r2SCAN+SOC gives KSmF4(001) in Pnma (t_film = 7.7 Å) (remark: doubtful: it includes the strain energy of another functional's geometry) an E_surf of 0.45 J m⁻². LAK predicts that W3MoSi8 in Cmmm (remark: doubtful: it includes the strain energy of another functional's geometry) has an E_form of -0.25 eV per atom.